Simulation summary

compound	symmetry	functional	shear modulus [GPa]	Young's modulus [GPa]	lab value
YCo2Si2	I4/mmm	PBEsol	102	253	-
Mn$_4$HgBa$_6$O$_{15}$	R32, No. 155	r²SCAN+U	47	122	-
Mo$_3$O$_8$F$_2$	P1, No. 1	r2SCAN	35	81	-
BiAgS$_2$	P3$_1$21, No. 152	r2SCAN	16	43	-
Li$_3$O	R$\bar{3}$c, No. 167	r2SCAN	7	18	-
CoTe$_2$	Pnma, No. 62	r2SCAN	38	95	-
Re5Al3	P4/nmm	r2SCAN	153	385	-
Tl$_5$Pd$_3$Na	P6/mmm, No. 191	r2SCAN	7	21	-
LaMg5Sb9Se9S11	Cm	r2SCAN	12	31	-
Sc$_2$Se$_3$O$_9$	P6$_3$/m, No. 176	r2SCAN	13	31	-
Ni$_4$SiP$_7$	R3, No. 146	r2SCAN	74	191	-
CeBaN$_2$	R$\bar{3}$m, No. 166	r2SCAN	47	123	-
AlZn$_2$Ti	P4/mmm, No. 123	r2SCAN	82	198	-
Cu$_4$PtPd$_2$IrAs	Amm2, No. 38	r²SCAN+rVV10	59	160	-
Cs2InGaTe4	C2/c	r²SCAN+rVV10	7	19	-
Sn$_4$Sr	Cmcm, No. 63	r2SCAN	18	47	-
CuNi$_6$Mn	Fm$\bar{3}$m, No. 225	r2SCAN	85	222	-
Ta5Sb2As	I4/mcm	r²SCAN+rVV10	68	182	-
GeSi$_2$S$_6$	Fdd2, No. 43	r²SCAN+rVV10	16	39.4	-
PtZn$_2$O$_4$	Cmmm, No. 65	r2SCAN	54	143	-
Pt$_2$CuSrO$_6$	Cmmm, No. 65	r²SCAN+U	55	150	-
Ru$_3$HfDy$_2$	P4/mmm, No. 123	PBEsol	66	173	-
Bi$_2$Li$_2$O$_5$	C2/m, No. 12	r2SCAN	29	77	-
α-BiMn	-	r2SCAN	26	67	-
Hf$_2$Be$_3$O$_7$	P$\bar{4}$2$_1$m, No. 113	r2SCAN	118	298	-
Rh$_3$La$_4$	I$\bar{4}$3d, No. 220	r2SCAN	17.5	48	-
Mg$_{49}$Ge$_{17}$Bi$_6$Sb$_4$	F$\bar{4}$3m, No. 216	r2SCAN	34	83	-
Al$_2$IrRe$_4$	I4/mmm, No. 139	r2SCAN	135	352	-
Ti$_2$O$_3$	Cc, No. 9	r²SCAN+U	76	202	Ti2O3 (α-Al2O3 type, R-3c): shear modulus 94.51 GPa (296 K, Hill average of single-crystal constants, ultrasonic pulse)
Cu$_5$Cs$_3$O$_4$	C2/m, No. 12	PBEsol	9	24	-
AlNi$_2$Li	Fm$\bar{3}$m, No. 225	r2SCAN	64	164	-
Ti3TaRe4	Im-3m	r2SCAN	106	279	-